DFT results

| Compound | Symmetry | Method | Bulk modulus [GPa] |
|---|---|---|---|
| Hf-Tc-Zn compound Hf3Tc4Zn | Im-3m, no. 229 | r2SCAN meta-GGA | 195 |